Crystal; Symmetry; Case; Method; Remark; Result
K2NaNbO4; I-4; -; HSE06; doubtful: it includes the strain energy of another functional's geometry; formation energy -2.24 eV per atom
V4Ni5; I4/mmm; -; PBEsol; -; volume 11.4 Å³ per atom
Mo3TaS3Se5; P3m1; point defect Cu_i (q = 0), cell size N_atoms = 36; r²SCAN+rVV10; -; density of states within about 0.4 eV of the Fermi level 0.203 states/eV per atom
Pt2YbB (11-20) surface; P6222; film thickness 6.2 Å; HISS; doubtful: it includes the strain energy of another functional's geometry; surface energy 1.57 J/m²
Pd2NiAu; P4/mmm; -; PBEsol+SOC; -; magnetic moment 0.33 μB per atom
Mo2WTaSe8; Cm; point defect V_Se (q = 0) (site 8 of 8), cell size N_atoms = 24; r2SCAN; -; density of states within about 0.4 eV of the Fermi level 0.181 states/eV per atom
Bi2CaF8; -; (100) slab, thickness t ≈ 8 Å (ordered-cell indices), Br substitution at the outermost F sites; BEEF-vdW; doubtful; work function 4.48 eV
ordered Sr0.25Ca0.75Cu (11-20) surface; P3m1; film thickness 6.2 Å; HISS; doubtful; density of states within about 0.2 eV of the Fermi level 0.549 states/eV per atom
NbZrCN; Pmm2; -; HSE06; -; density of states within about 0.4 eV of the Fermi level 0.266 states/eV per atom
ordered InP0.75Sb0.25; R3m; -; PBEsol; -; "elastic constant C44 23.50 GPa; Poisson's ratio (Hill average) 0.303; Vickers hardness (empirical estimate) 3.979 GPa; longitudinal speed of sound in a polycrystal 4.286 km/s; transverse speed of sound in a polycrystal 2.277 km/s; elastic Debye temperature 250.9 K"
CsRbLi2Cd2Te4; C222; -; PET-OMat-S (machine-learned potential); -; formation energy -0.90 eV per atom
Fe3CrTa2; R-3m; substitutional vanadium impurity at the Cr site, 1 in every 4 substituted; PBEsol; -; "lattice constant a 4.819 Å; lattice constant c 11.33 Å; mean distance from the doped site to its 6 nearest neighbours 2.357 Å; change in volume per atom 0.672 %"
ordered Mg0.25Cd0.5Hg0.25S; I-42m; -; r2SCAN; -; "lattice constant a 5.827 Å; lattice constant c 11.69 Å"
SnCo2Ti (110) surface; P4/mmm; film thickness 6.5 Å; r2SCAN; doubtful; work function 4.46 eV
Zn4RuSc2; P4/nmm; point defect Y_Sc (10-fold site), 1 in every 8 substituted; HSE06; -; density of states within about 0.4 eV of the Fermi level 0.169 states/eV per atom
gray tin (tin); -; point defect Y_Sn, 1 in every 32 substituted; PBEsol; doubtful; substitution energy 0.95 eV